First-principles data

[optB88-vdW//rev-vdW-DF2] reaction Co(tmeda)Cl2* + H* → Co(tmeda)Cl* + HCl* on Co/Si-terminated CoSi2(110), tmeda: tetramethylethylenediamine (remark: this method puts whole depositions too far uphill): reaction energy relative to isolated adsorbed species, without coadsorbate interactions = 0.46 eV
[LAK with a full core hole on r²SCAN geometries] amorphous InGaZnO4 (cooled at 270 K/ps), O atom (of those within 4 Å) whose 1s level changes most at an O vacancy (charge +2) (remark: such values missed their lab check; a learned potential made the glass; some sites aren't minima in HSE06; some sites include a lasting rearrangement of the glass): displacement of the oxygen K-edge absorption threshold energy from the same atom's defect-free value, maximum over 34 sites = 0.62 eV, standard deviation (1σ) of the O K-edge absorption onset shift over 34 sites = 0.53 eV, O K-edge onset shift relative to the same atom without the defect, averaged over the 4 sites bonded to 2 In and 1 Ga = -0.62 eV, O K-edge onset shift relative to the same atom without the defect, averaged over the 3 sites bonded to 2 In and 2 Zn = 0.37 eV, O K-edge onset shift relative to the same atom without the defect, averaged over the 6 sites bonded to 1 In and 2 Ga = -0.16 eV, site-matched ΔE0 of the O K edge onset relative to the pristine host, averaged over 5 sites bonded to 1 In, 1 Ga and 2 Zn = -0.14 eV
[HSE06 on r²SCAN geometries] InP (indium(III) phosphide) (F-43m, No. 216), S on P's site at the P core of the Lomer edge dislocation, Burgers vector 1/2⟨110⟩, line along ⟨110⟩, glide plane (001), core structure: 5/7 ring, one defect per 16.7 Å of line (remark: the same calculation in r2SCAN missed its lab check in Si; includes the potential of a charged line, which depends on the cell; the crystal between the cell's cores is strongly sheared): binding energy to the dislocation (positive = attractive) at a Fermi level 0.44 eV above the VBM = 0.19 eV, binding energy to the dislocation (positive = attractive) at a Fermi level 0.91 eV above the VBM = 0.19 eV
[DFT (r2SCAN)] non-crystalline In–Ga–Zn oxide with [In]:[Ga]:[Zn] = 1:1:4, Zn atom (bonded to 4 O; 3.92 Å from the defect) at an O vacancy (charge 0; the missing O was bonded to 3 Zn; nearest metals Zn at 1.6 Å, Zn at 1.7 Å, Zn at 2.1 Å, Zn at 3.0 Å and Zn at 3.0 Å) (remark: such values missed their lab check; a learned potential made the glass): zinc-67 quadrupolar coupling C_Q = -12.9 MHz, asymmetry parameter η of the electric field gradient tensor = 0.19